Crystal & Case & Functional & Remark & ¹⁷⁷Hf isotropic hyperfine parameter a$_{iso}$ [MHz] & Axial part (A∥ − A$_{iso}$)/2 of the ¹⁷⁷Hf hyperfine tensor [MHz] \\
\hline
monoclinic hafnium oxide & $\mathrm{Pd_{Hf}}$ defect, charge -3, spin 1/2, about C1 symmetry, nucleus: Hf with 7 O at 2.05 to 2.32 Å, 2.91 Å from the atom with the most spin & DD-PBE0 on HSE06 geometries & hardly checked against measurements for such a metal; the isotropic part lacks core polarization & -4.12 & 0.23 \\